Simulation summary

Compound  Space group  Case  Theory  ΔE_N (RPBE) [eV]
tetragonal Mo1 Nb2 O3  P4/mmm  (100) facet  RPBE  -1.54
Cu2MnTi3Se8  R-3m  (0001) surface  RPBE  0.70